Computed values

InP0.75As0.25/In0.3125Al0.6875As0.9375P0.0625 interface, (001) orientation, at the in-plane lattice constant of InP | HSE06 + spin-orbit coupling | electron barrier from the first layer into the second: 0.622 eV | hole barrier from the first layer into the second: 0.0159 eV | calculated first layer's gap: 1.09 eV | calculated second layer's gap: 1.73 eV
Ag/Re interface | DFT-r2SCAN | interface energy: 1.59 J/m² | work of separation: 2.07 J/m²
hafnium nitride (100)/1L-BiOCl contact | r2SCAN+rVV10 | unrelaxed work of separation: 1.07 J/m² | spacing: 2.70 Å | work function of the contact: 2.25 eV | change of vacuum level on adding the sheet: 1.65 eV
rhombohedral ScAl7O12 (space group R-3) | DFT-r2SCAN | volume: 8.9 Å³ per atom
hexagonal molybdenum disulfide (0001) with a face-centered cubic gold (111) overlayer | r2SCAN+rVV10 | shortest distance across: 2.87 Å | interface dipole: 0.481 eV
cobalt (0001) coating on rock salt-structured titanium nitride (001) | r2SCAN+rVV10 | work of separation: 2.66 J/m² | work of adhesion (at most twice the metal's surface energy): 2.66 J/m² | contact angle: 87.6 degrees | spacing: 2.11 Å
orthorhombic NiSi (space group Pnma) | DFT-r2SCAN | formation energy: -0.47 eV per atom; vs measured: formation enthalpy -89.6 kJ/mol (298 K)
orthorhombic TiTaC (space group Imma) | DFT-r2SCAN | density: 9.92 g/cm³ | energy above competing phases: 90 meV/atom | cohesive energy: 7.40 eV/atom | states at Fermi level: 0.64 per eV per atom
tetragonal pentaniobium trisilicide (100) contact to cubic magnesium sulfide (100) | r2SCAN+rVV10 with HSE06 band edges (remark: this method failed a lab check: a barrier's change between two metals on one substrate) | electron barrier: 1.78 eV | hole barrier: 2.06 eV
tetragonal tungsten trioxide (001) with a titanium dioxide (112) (I41/amd) overlayer | r2SCAN+rVV10 | work of separation: 1.14 J/m² | shortest distance across: 1.98 Å | interface dipole: 0.428 eV
cubic ErOs(110) surface (space group Pm-3m) | DFT-PBEsol | surface energy: 1.37 J/m²
cubic Laves phase NdMg2 (110) contact to cubic zinc sulfide (110) | r2SCAN+rVV10 with HSE06 band edges (remark: this method failed a lab check: a barrier's change between two metals on one substrate; 4f levels left out) | electron barrier: 1.14 eV | hole barrier: 2.26 eV
Fm-3m KBr(100) on Pa-3 MgSe2(100) | r2SCAN+rVV10 | work of separation: 0.348 J/m² | shortest distance across: 3.18 Å | interface dipole: -1.31 eV
Fm-3m CaSe(100) on I4/m Ba2CaWO6(001) | r2SCAN+rVV10 | work of separation: 1.17 J/m² | shortest distance across: 2.26 Å | interface dipole: 2.04 eV
I4/mmm In(001) on P42/mnm ZnF2(100) | r2SCAN+rVV10 with HSE06 band edges (remark: this method failed a lab check: a barrier's change between two metals on one substrate) | electron barrier: 0.730 eV | hole barrier: 5.42 eV
cubic cesium bromide (110) with a bct indium (101) overlayer | r2SCAN+rVV10 | shortest distance across: 3.17 Å | interface dipole: 0.941 eV